With r²SCAN, we obtain for SbAs3Se6 in No. 4 a net spin moment of 0.0 μB/atom.

With r2SCAN+rVV10, we obtain for YMnSi in No. 129 a net spin moment of 0.0 μB/atom.

With r²SCAN, we obtain for LiSc2AlSn2 in No. 71 a net spin moment of 0.0 μB/atom.

With r²SCAN, we obtain for TmCoAl in No. 63 (remark: 4f moments left out) a net spin moment of 0.0 μB/atom.

Calculations on L10 CrPt in P4/mmm with GGA-PBE yield a net spin moment of 1.5 μB/atom.

With HSE, we obtain for LiLuOF2 in No. 63 a net spin moment of 0.0 μB/atom.

With r²SCAN, we obtain for La3BC3 in No. 123 a net spin moment of 0.0 μB/atom.

Calculations on samarium ditelluride (SmTe2) in No. 129 with r2SCAN+rVV10 (remark: 4f moments left out) yield a net spin moment of 0.0 μB/atom.

With optB86b-vdW, we obtain for K4PdS3 in No. 71 a net spin moment of 0.0 μB/atom.

With r2SCAN+U, we obtain for ZnMnCl4 in No. 43 a net spin moment of 0.0 μB/atom.

With r²SCAN, we obtain for Sc3B2N4 in No. 2 a net spin moment of 0.0 μB/atom.

Calculations on CaCO3 in Ama2 with HSE yield a net spin moment of 0.0 μB/atom.

Calculations on LaB2N3 in No. 193 with r²SCAN yield a net spin moment of 0.0 μB/atom.

Calculations on Sc2In3Pb3 in P-4m2 with r²SCAN yield a net spin moment of 0.0 μB/atom.

Calculations on KVBr3 in No. 194 with r2SCAN+U yield a net spin moment of 0.0 μB/atom.

With r²SCAN, we obtain for cubic perovskite BaCrO3 in Pm-3m a net spin moment of 0.0 μB/atom.

With r2SCAN+rVV10, we obtain for BiInSe2S in No. 62 a net spin moment of 0.0 μB/atom.

With r2SCAN+rVV10, we obtain for Rb3Au3Sb2 in No. 166 a net spin moment of 0.0 μB/atom.

Calculations on EuAu2Al2 in No. 129 with r²SCAN yield a net spin moment of 0.0 μB/atom.

With r²SCAN, we obtain for potassium scandium tungstate (KScW2O8) in No. 12 a net spin moment of 0.0 μB/atom.

Calculations on BaSrZrTiO6 in F-43m with HSE yield a net spin moment of 0.0 μB/atom.

With r2SCAN+U, we obtain for Li5Al3V2O10 in No. 1 a net spin moment of 0.0 μB/atom.

Calculations on NaAlO2 in Pna21 with r2SCANh yield a net spin moment of 0.0 μB/atom.

Experimentally, MnCoGe (TiNiSi type, Pnma) has a saturation moment per atom of 1.29 μB. With r²SCAN, we obtain for MnCoGe in No. 189 a net spin moment of 1.6 μB/atom.